Simulation summary

compound; symmetry; system; theory; remark; result
orthorhombic ordered W0.5Mo0.5S0.5Se1.5; Pmm2, orthorhombic; substitutional Sb on the S site, 1 out of 8; rVV10; doubtful; "net spin moment of the cell 0.224 μB; largest spin moment on one atom 0.038 μB"
monoclinic AuSnSbTe3; P2_1/m, monoclinic; substitutional Cl on the Te site (next to 3 Au, 1 Sb and 2 Sn), 1 out of 12; SCAN+rVV10; doubtful: it includes the strain energy of another functional's geometry; substitution energy -1.09 eV
orthorhombic Ag3NbS2Se2; Cmm2, orthorhombic; substitutional Sb on the Nb site, 1 out of 4; PBEsol; -; "computed widest gap near the Fermi level 0.971 eV; computed gap between filled and empty levels 0.971 eV"
K2MnReF12; R-3m; -; SevenNet-0 (machine-learned potential); -; volume 15.6 Å³/atom
hcp elemental silver; -; substitutional Li atom, 2.78% Li doping; LDA; -; density of states within about 0.4 eV of the Fermi level 0.287 states/eV per atom
Mg3Zn2In; -; (110) slab, thickness t ≈ 9 Å (ordered-cell indices); r2SCAN; doubtful; density of states within about 0.2 eV of the Fermi level 0.440 states/eV per atom
Al5BN3As3; P3m1; neutral Al vacancy (site 5 of 5), 48-atom cell, from the pure elements; HSE06; doubtful: it includes the strain energy of another functional's geometry; formation energy 0.21 eV
cubic NbCo5; F-43m, cubic; neutral vacancy on the Co sublattice (6-fold site), 24-atom supercell; r2SCAN; -; "density of states within about 0.4 eV of the Fermi level 1.022 states/eV per atom; spin polarisation near the Fermi level -58.39 %; net spin moment of the cell 27.11 μB; largest spin moment on one atom 1.775 μB"
tetragonal Ca2LaPt2; I4/mmm, tetragonal; -; r2SCAN; -; density of states within about 0.4 eV of the Fermi level 0.602 states/eV per atom
tetragonal MnCo8; I4/mmm, tetragonal; -; vdW-DF2; doubtful: it includes the strain energy of another functional's geometry; formation energy 0.06 eV/atom
tetragonal ordered V6Zn1.5Hg0.5N; I4mm, tetragonal; -; r2SCAN; -; "density of states within about 0.4 eV of the Fermi level 0.784 states/eV per atom; energy of mixing from V6Zn2N and V6Hg2N in the P4/mmm structure -4.566 meV/atom"
tetragonal Fe2Co5Ni2Si(110) surface; P4/mmm, tetragonal; film 5.2 angstroms in thickness; PBEsol; -; surface energy 2.61 J/m2
rhombohedral AgCrTe2(11-20) surface; R-3m, rhombohedral; film 3.9 angstroms in thickness; r2SCAN+rVV10; doubtful; density of states within about 0.2 eV of the Fermi level 0.327 states/eV per atom
ZrNi3Ge2; P63/mmc; (10-10) surface, 3.4 Å film; LDA; -; work function 4.61 eV
trigonal Ru3RhPt; P3m1, trigonal; substitutional Pd on the Rh site (next to 6 Rh and 6 Ru), 25% Pd doping; HSE06; -; density of states within about 0.4 eV of the Fermi level 0.775 states/eV per atom
cubic ordered In0.125Ga0.75Al0.125N; F-43m, cubic; neutral vacancy on the Ga sublattice, supercell size: 32 atoms, reference: pure elements; MACE-MPA-0 (machine-learned potential); -; formation energy 6.65 eV
hexagonal ordered Ba0.5Ca0.5GaSi; P6_3/mmc, hexagonal; neutral vacancy on the Si sublattice, supercell size: 36 atoms, reference: pure elements; PET-OMat-S (machine-learned potential); -; formation energy 1.32 eV
triclinic Nb5S2; P-1, triclinic; neutral interstitial C, S-rich limit, 28-atom supercell; PBEsol; -; formation energy -0.72 eV
monoclinic AgGaP2Se6; C2, monoclinic; -; rev-vdW-DF2; -; "onset of strong absorption (10 per μm) 1.655 eV; reflectance at 589 nm 37.30 %; refractive index at 589 nm 3.691; extinction coefficient at 589 nm 1.241; refractive index at 193 nm 1.898; extinction coefficient at 193 nm 2.485"
cubic VIr7; Fm-3m, cubic; neutral vacancy on the Ir sublattice (next to 10 Ir and 2 V), Ir-rich limit, 32-atom supercell; OFR2; doubtful: it includes the strain energy of another functional's geometry; formation energy 2.50 eV
4H-niobium diselenide; P-6m2, hexagonal; substitutional Te on the Se site (site 1 of 4), 12.5% Te doping; r2SCAN+D3(BJ); -; "lattice constant a 3.483 Å; lattice constant c 25.63 Å; mean distance from the doped site to its 3 nearest neighbours 2.793 Å; change in volume per atom 3.025 %"
cubic YIn3N4; Pm-3m, cubic; neutral vacancy on the N sublattice (next to 6 In), 32-atom supercell; PBEsol; -; density of states within about 0.4 eV of the Fermi level 0.153 states/eV per atom
Pd7SnP2Te2; I4/mmm; -; HSE06; -; density of states within about 0.4 eV of the Fermi level 0.315 states/eV per atom
CrAl8; I4/mmm; neutral Cr-on-Al antisite (next to 11 Al and 1 Cr), 27-atom cell; HSE06; -; "density of states within about 0.4 eV of the Fermi level 0.367 states/eV per atom; spin polarisation near the Fermi level -3.52 %; largest spin moment on one atom 3.605 μB"
tetragonal HfTaN; P4/nmm, tetragonal; substitutional Bi on the Ta site, 1 out of 8; r2SCAN-L; doubtful: it includes the strain energy of another functional's geometry; substitution energy 3.18 eV
UB2C; Pmma; (001) surface, 4.1 Å film; SG4; -; density of states within about 0.2 eV of the Fermi level 1.495 states/eV per atom
rhombohedral YScSe2; R-3m, rhombohedral; substitutional Cl on the Se site, 1 out of 14; OFR2; -; density of states within about 0.4 eV of the Fermi level 0.580 states/eV per atom
monoclinic CdHgGeTe4; C2, monoclinic; -; PBEsol; -; computed band gap 0.63 eV
Ta4Au; -; (001) film, about 11 Å thick ({110} on the underlying cubic axes), with V for the outermost Ta; PBEsol; -; density of states within about 0.2 eV of the Fermi level 1.431 states/eV per atom
Sc2Au2Zn3; -; (100) slab, around 9 Å in thickness, indices relative to the ordered structure's axes, outermost Au exchanged for Cu; vdW-DF-C09; -; density of states within about 0.2 eV of the Fermi level 0.723 states/eV per atom
tetragonal TaTi4C5; I4/m, tetragonal; neutral vacancy on the Ti sublattice, supercell size: 30 atoms, reference: pure elements; PET-OMAD-S (machine-learned potential); -; formation energy 8.03 eV
hexagonal Os2B3; P6_3/mmc, hexagonal; substitutional Ag on the Os site, 1 out of 16; r2SCAN+SOC; -; density of states within about 0.4 eV of the Fermi level 0.182 states/eV per atom